crystal & space group & case & theory & remark & result \\
\hline
zinc-blende indium phosphide & F$\bar{4}$3m & Ru$_{\mathrm{In}}$, net spin moment: 0 μB for charge +1, 1 μB for charge 0 & DD-r2SCAN + one-dimensional multiphonon theory with HSE06 coupling & from an extrapolated curve; other routes probably dominate; such values missed their lab check badly, and real capture can be far faster & σ$_{n}$ (direct multiphonon, 300 K, q = +1) 3.1e-19 cm² \\
carbon (C) & Fd$\bar{3}$m & Au$_{\mathrm{C}}$, net spin moment: 1 μB for charge +2, 2 μB for charge +1 & HISS + one-dimensional multiphonon theory with HSE06 coupling & the spin is unsure; from an extrapolated curve; other routes probably dominate; such values missed their lab check badly, and real capture can be far faster & direct non-radiative multiphonon capture cross-section for holes at room temperature, defect initially in charge state +1 8.8e-22 cm² \\